Computed values

## La2Au3Al4Sn (P-4m2)
r2SCAN results
unscreened free-carrier plasma energy ħω_p: 4.38 eV
smallest eigenvalue of the unscreened plasma frequency tensor: 2.74 eV
position of the lowest plasmon resonance: 12.69 eV
solar absorptance of an opaque sample: 42 %
VLT (10 nm film): 23 %
width of the energy range where the principal components of Re ε differ in sign: 0.00 eV

## Ni₅Pt₄Au (P4/mmm)
r2SCAN results
unscreened free-carrier plasma energy ħω_p: 6.16 eV
smallest eigenvalue of the unscreened plasma frequency tensor: 5.35 eV
plasmonic FOM (−Re ε/Im ε) at 633 nm: 0.76
solar absorptance of an opaque sample: 27 %
VLT (10 nm film): 21 %
width of the energy range where the principal components of Re ε differ in sign: 0.00 eV

## CaAuZnSi₂ (I4̄m2)
r2SCAN results
unscreened free-carrier plasma energy ħω_p: 5.06 eV
smallest eigenvalue of the unscreened plasma frequency tensor: 4.51 eV
position of the lowest plasmon resonance: 14.89 eV
solar absorptance of an opaque sample: 48 %
VLT (10 nm film): 30 %
width of the energy range where the principal components of Re ε differ in sign: 0.00 eV

## Ag2Au4Sn (Cmmm)
r2SCAN results
unscreened free-carrier plasma energy ħω_p: 6.62 eV
smallest eigenvalue of the unscreened plasma frequency tensor: 6.55 eV
plasmonic FOM (−Re ε/Im ε) at 633 nm: 1.4
solar absorptance of an opaque sample: 23 %
VLT (10 nm film): 32 %
width of the energy range where the principal components of Re ε differ in sign: 0.00 eV

## Y₂Pd₃PtIn₂ (P3m1)
r2SCAN results
unscreened free-carrier plasma energy ħω_p: 4.90 eV
smallest eigenvalue of the unscreened plasma frequency tensor: 3.79 eV
position of the lowest plasmon resonance: 11.88 eV
plasmonic FOM (−Re ε/Im ε) at 633 nm: 0.54
solar absorptance of an opaque sample: 38 %
VLT (10 nm film): 44 %

## VMo₂B₄ (Immm)
r2SCAN results
unscreened free-carrier plasma energy ħω_p: 5.10 eV
smallest eigenvalue of the unscreened plasma frequency tensor: 4.72 eV
plasmonic FOM (−Re ε/Im ε) at 633 nm: 0.48
solar absorptance of an opaque sample: 35 %
VLT (10 nm film): 27 %
width of the energy range where the principal components of Re ε differ in sign: 0.00 eV

## NbWMo₁₄ (P4/mmm)
r2SCAN results
unscreened free-carrier plasma energy ħω_p: 7.13 eV
position of the lowest plasmon resonance: 11.12 eV
solar absorptance of an opaque sample: 34 %
VLT (10 nm film): 14 %
width of the energy range where the principal components of Re ε differ in sign: 0.00 eV
interband ε_2 averaged over 800–2500 nm: 24

## CoAl₆ (Cmcm)
r2SCAN results
unscreened free-carrier plasma energy ħω_p: 4.82 eV
smallest eigenvalue of the unscreened plasma frequency tensor: 4.55 eV
position of the lowest plasmon resonance: 17.37 eV
plasmonic FOM (−Re ε/Im ε) at 633 nm: 0.37
solar absorptance of an opaque sample: 30 %
VLT (10 nm film): 12 %